First-principles data

1. Zn3MoZr4 (P4/mmm, No. 123): r²SCAN density ρ 7.35 g/cm3, ΔE vs. competing phases 11 meV per atom, cohesive energy Ec 4.35 eV per atom, DOS at EF 0.60 per eV per atom
2. Ni6Sc2B (Fm-3m, No. 225): r²SCAN density ρ 7.10 g/cm3, ΔE vs. competing phases -14 meV per atom, cohesive energy Ec 5.15 eV per atom, DOS at EF 0.52 per eV per atom
3. Ca5Al2Sb6 (Pbam): r2SCAN+rVV10 density ρ 4.35 g/cm3, ΔE vs. competing phases -20 meV per atom, cohesive energy Ec 3.66 eV per atom; vs experimental value: density = 4.26 g/cm³ (Ca5Ga2As6 type, single crystal, directly measured density, not X-ray)
4. Cu2Al6O5(BO3)4 (Cm): HSE density ρ 3.16 g/cm3, ΔE vs. competing phases 9 meV per atom